Crystal & Symmetry & Theory & Result \\
\hline
Nb$_{3}$VO$_{8}$ & Cm, No. 8 & r2SCAN+U & computed energy band gap 0.0 eV \\
La3Pd4Al7 & C2/m & r2SCAN+rVV10 & formation enthalpy -0.8 eV/atom \\